Computed values

formula; space group; theory; result
AcNBr; #12; r²SCAN+rVV10; "electrons per atom (filled shells, Ac 6d) 1.4; band centre from the valence band top (filled shells, Ac 6d) -3.41 eV; electrons per atom (filled shells, Ac 5f) 0.5; band centre from the valence band top (filled shells, Ac 5f) -2.73 eV; electrons per atom (filled shells, N 2p) 3.5; band centre from the valence band top (filled shells, N 2p) -3.60 eV"
C13H12ClNO2; #2; r²SCAN+rVV10; "electrons per atom (filled shells, C 2p) 2.7; band centre from the valence band top (filled shells, C 2p) -4.79 eV; electrons per atom (filled shells, H 1s) 0.7; band centre from the valence band top (filled shells, H 1s) -5.05 eV; electrons per atom (filled shells, O 2p) 4.5; band centre from the valence band top (filled shells, O 2p) -3.95 eV"
LiNa2K3I6; #12; r²SCAN+rVV10; "electrons per atom (filled shells, K 3p) 6.0; band centre from the valence band top (filled shells, K 3p) -12.45 eV; electrons per atom (filled shells, I 5p) 5.7; band centre from the valence band top (filled shells, I 5p) -0.83 eV"
RhNiLaSi2; #119; DFT-r2SCAN; "electrons per atom (filled shells, La 5d) 2.3; band centre from the Fermi level (filled shells, La 5d) -2.85 eV; electrons per atom (filled shells, La 4f) 0.2; band centre from the Fermi level (filled shells, La 4f) -2.23 eV; electrons per atom (filled shells, Ni 3d) 8.8; band centre from the Fermi level (filled shells, Ni 3d) -2.45 eV"
Sn2In3CoY3; #189; DFT-r2SCAN; "electrons per atom (filled shells, In 5p) 2.2; band centre from the Fermi level (filled shells, In 5p) -3.37 eV; electrons per atom (filled shells, Sn 5s) 1.3; band centre from the Fermi level (filled shells, Sn 5s) -8.05 eV; electrons per atom (filled shells, Sn 5p) 3.0; band centre from the Fermi level (filled shells, Sn 5p) -2.82 eV"
ordered TiGe0.25Si1.75; #2; DFT-r2SCAN; "electrons per atom (filled shells, Ti 3d) 3.2; band centre from the Fermi level (filled shells, Ti 3d) -2.49 eV; electrons per atom (filled shells, Ge 4s) 1.3; band centre from the Fermi level (filled shells, Ge 4s) -9.62 eV; electrons per atom (filled shells, Ge 4p) 2.9; band centre from the Fermi level (filled shells, Ge 4p) -4.48 eV"
Bi3CuTi2; #115; DFT-r2SCAN; "electrons per atom (filled shells, Ti 3d) 2.9; band centre from the Fermi level (filled shells, Ti 3d) -1.35 eV; electrons per atom (filled shells, Cu 3d) 9.7; band centre from the Fermi level (filled shells, Cu 3d) -2.92 eV; electrons per atom (filled shells, Bi 6s) 1.8; band centre from the Fermi level (filled shells, Bi 6s) -11.06 eV"
InPd3Mn2; #65; DFT-r2SCAN; "electrons per atom (filled shells, In 5p) 2.4; band centre from the Fermi level (filled shells, In 5p) -3.77 eV"